Calculated properties

With r²SCAN, we obtain for orthorhombic ZnGeN2 [#33] a longest Ge–neighbour distance in the first coordination sphere of 1.869 Å.

Calculations on Ce2CoIr3B4C2 [#21] with r2SCAN-L (remark: doubtful: it includes the strain energy of another functional's geometry) yield an E_f of -0.62 eV/atom.

Calculations on Te2O2SeS [Pm] with rev-vdW-DF2 (remark: doubtful: it relaxed to a cell whose proportions differ from the given one's by over 8%) yield a mean atomic volume of 19.1 Å^3/atom.

Calculations on ordered AlP0.4As0.6 [#119] (pressure: 4 GPa) with GFN1-xTB (tight binding) yield a mean atomic volume of 20.5 Å^3/atom.

Calculations on Fe2Co3Pt4 [#12] with EAM (force field) yield a softest optical mode frequency at q = 0 (negative if unstable) of 66.07 cm^-1.

Calculations on LiAuH2 [#166] with PBEsol yield a softest optical mode frequency at q = 0 (negative if unstable) of 239.7 cm^-1.

Calculations on Ta4RhFe3 [#123] with r²SCAN yield an elastic tensor component C13 of 174.6 GPa, an elastic tensor component C33 of 315.9 GPa, an elastic tensor component C44 of 65.87 GPa, a maximum atom-resolved spin moment of 1.918 μB, a Poisson's ratio (Voigt–Reuss–Hill average) of 0.363 and a polycrystalline longitudinal elastic wave velocity v_l of 4.713 km/s.

Calculations on CuGaTe2 [#6] with TASK (remark: doubtful: so small a gap may close between the k-points) yield a theoretical VBM–CBM gap of 0.09 eV. Experimentally, CuGaTe2 (I-42d) has a band gap of 1.24 eV (300 K, p-type).

Calculations on YCo [#63] (under uniaxial strain of -1% in the [100] direction) with PBEsol yield an average DOS within approximately ±0.2 eV of the Fermi level of 0.937 states/eV per atom, a mean magnitude of the group velocity on the Fermi surface of 1.733 10⁵ m/s, an E_strained − E_unstrained of 0.341 meV/atom and a uniaxial stress σ (positive in tension) of -0.596 GPa.

With r²SCAN, we obtain for SrScAgTe3 [#63] a mean atomic volume of 29.5 Å^3/atom.

Calculations on SiS2 [C2/c] with HSE06 yield a theoretical VBM–CBM gap of 2.78 eV.

With SCAN+rVV10, we obtain for MgCdHg2S4 [#25] a theoretical direct gap E_g,dir of 0.950 eV.

With r²SCAN, we obtain for AgInTeS [I212121] (+2% uniaxial strain along [100]) a theoretical direct gap E_g,dir of 0.675 eV.

Calculations on CrMoSi2C4 [#156] with PET-OMat-S (machine-learned potential) yield a softest optical mode frequency at q = 0 (negative if unstable) of 49.34 cm^-1.

Calculations on ScGeNO2 [#74] (at the lattice parameters of ScTiNO2) with r²SCAN yield an effective mass of electrons of 0.93 m0.

With WC, we obtain for Sc2CoGa [#123] an E_f of -0.52 eV/atom.

Calculations on NbTi2SSe5 [#156] with r²SCAN yield a theoretical VBM–CBM gap of 0.00 eV.

Calculations on Y9Al3SO2 [P-3m1] (-0.75% uniaxial strain along [0001]) with PET-OMat-S (machine-learned potential) yield a mean atomic volume of 22.9 Å^3/atom.

Calculations on YLuN2 [#164] (+1.2% equibiaxial strain in (0001)) with r²SCAN yield an E_strained − E_unstrained of 4.639 meV/atom and a half-trace of the in-plane stress tensor (compression negative) of 4.741 GPa.

With TASK, we obtain for C6H16Al2Cl4N2 [#2] (pressure: 1 GPa) an effective mass of electrons of 0.90 m0.

Calculations on MoIr2Co [Cmcm] (-0.75% biaxial strain in the (001) plane) with PBEsol yield an average DOS within approximately ±0.2 eV of the Fermi level of 0.850 states/eV per atom, an E_strained − E_unstrained of 3.294 meV/atom and a half-trace of the in-plane stress tensor (compression negative) of -5.213 GPa.

Calculations on Ba2Pt2Pd2Sb3 [#119] with r²SCAN yield a mean atomic volume of 25.6 Å^3/atom.

Calculations on V3Nb2Al [#123] with AM05 yield an average DOS within approximately ±0.2 eV of the Fermi level of 0.956 states/eV per atom.

With PBEsol+DMFT, we obtain for Fe6GaGe [#123] a theoretical VBM–CBM gap of 0.00 eV.